First-principles data

HISS + transition-state theory with r2SCAN prefactors predicts that H_i in amorphous InGaZnO4 with a low mass density of 4.75 g/cm³ (structure 1, 168 atoms per cell) (remark: a learned potential made the glass; the activation energy is too high, to judge by measurements) has a log D (base 10, D in cm²/s) for the +1 charge state at 100 °C of -16.4, a log D (base 10, D in cm²/s) for the +1 charge state at 200 °C of -13.4, a log D (base 10, D in cm²/s) for the +1 charge state at 300 °C of -11.4 and a log D (base 10, D in cm²/s) for the +1 charge state at 400 °C of -10.1.